optB88-vdW//rev-vdW-DF2 gives Rh(acac)(CO)<sub>2</sub>* → Rh(CO)<sub>2</sub>* + acac* on Rh(111)/CO (7.6 CO per nm²) (1.57 nm² cell, acac: acetylacetonate) (remark: the same calculation in rev-vdW-DF2 missed its lab check on clean surfaces' barriers; the barrier may be far too high, as the path may not begin at the reactant's lowest pose; the barrier may be far too high, as the top wasn't joined to the reactant; no saddle, as the path falls straight to the products) a peak energy of the proposed reaction pathway with respect to the adsorbed reactant of 1.48 eV and an apparent activation energy along the proposed path, relative to the reactant in the gas phase of -1.07 eV. rev-vdW-DF2 gives the reaction MoH2Cp2* → MoH2(Cp)* + (Cp)* on Mo(111) (remark: this method missed its lab check; an adsorbate's ring lies on the surface, and has nearly left its metal; the barrier may be far too high, as the path may not begin at the reactant's lowest pose; it probably has a faster way to split; no saddle, as the path falls straight to the products) a peak energy of the proposed reaction pathway with respect to the adsorbed reactant of 1.34 eV.